First-principles data

PbSnSr8O12 (R-3) by MN15 (remark: doubtful: it includes the strain energy of another functional's geometry) → excess enthalpy over a mechanical mixture of R-3c Sr4SnO6 and R-3c Sr4PbO6 0.427 meV atom⁻¹